Calculated properties

[LAK] TaNi₃ [I4/mmm, no. 139], lattice parameters set to TaPd₃ values: net magnetic moment = 0.00 μB/atom
[GGA-PBEsol] NbMo [Cmmm, no. 65]: density of states within about 0.2 eV of the Fermi level = 0.604 states/eV per atom, mean Fermi velocity = 7.919 10⁵ m/s, shear modulus (Hill average) = 81.13 GPa, Young's modulus (Hill average) = 218.0 GPa, energy relative to the R-3m structure = -352.4 meV/atom, Poisson's ratio (Hill average) = 0.343
[PET-OMat-S (machine-learned potential)] Cd₄SSeTe₂ [Pmm2, no. 25]: formation energy = -0.36 eV/atom
[PW91] NiO₂, 2D form: theoretical smallest direct gap = 1.520 eV